Simulation summary

Calculations on Pb₂Sn₂HgS₅ (R3m) with HSE06 yield a computed lowest direct bandgap of 0.503 eV.

Calculations on CrMn₂Pd (Fm-3m) with r2SCAN (remark: doubtful: the cell is unstable against strain in DFT) yield a polycrystalline longitudinal sound velocity of 4.789 km/s, a polycrystalline transverse sound velocity of 2.361 km/s and an elastic-constant Debye temperature TD of 316.1 K.

Calculations on ZnAlSbSe (R3m) with HLE17 yield a computed lowest direct bandgap of 0.900 eV.

With PBEsol, we obtain for PtCo₃ (Imm2) a density of 13.17 g/cm3, a mean NN distance of 2.500 Å, a unit cell dimension a of 2.598 Å, a lattice constant b of 8.201 Å, a cell parameter along the c axis of 4.403 Å and a mean distance d_avg of the 12 nearest atoms from the Pt site of 2.556 Å.

With r2SCAN, we obtain for Ni2Ge2TeSe (P21) a density of states N(E) averaged over approximately EF ± 0.4 eV of 0.292 states/eV per atom.

With MACE-MPA-0 (machine-learned potential), we obtain for ordered InP₀.₄As₀.₄Sb₀.₂ (C2) an atomic volume of 29.4 A^3/atom.

With MS0, we obtain for chalcopyrite silver aluminum selenide an optical transition energy (median) of 5.875 eV.

Calculations on Ta₃Ti₃WIr₅ (Cmm2) (pressurized to 10 GPa) with HSE06 yield a computed band-gap energy of 0.00 eV.

Calculations on TaIrCu₄ (F-43m) with optB88-vdW yield an incompressibility of 227 GPa.

With r2SCAN, we obtain for Al7P5As2 (I-4m2) a density of 2.770 g/cm3, a mean NN distance of 2.387 Å, a unit cell dimension a of 3.911 Å, a cell parameter along the c axis of 38.69 Å and a mean distance d_avg of the 4 nearest atoms from the Al site of 2.395 Å.

With WC, we obtain for RuFe₂ZnC (P4/mmm) (+3.6% [001] uniaxial strain, lateral dimensions fixed) a net magnetization of 0.79 μB per atom.

With HISS, we obtain for NbSnPtTe6 (R3) a computed band-gap energy of 0.00 eV.

Calculations on Mn2Ru3Pt2Ni3 (P4/mmm) with LDA yield a net magnetization of 0.50 μB per atom.

With PET-OMat-S (machine-learned potential), we obtain for Cr₃Au₅ (Cmmm) (+3% biaxial strain parallel to (001)) (remark: not the ground state) an atomic volume of 17.6 A^3/atom.

With LDA, we obtain for Zr₄NiPt₃Ge₄ (Pm) a computed band-gap energy of 0.00 eV.

With HSE06+D3, we obtain for Au2N4TeSe (P-1) (P-1 order with 100% unlike pairs) a computed band-gap energy of 1.62 eV.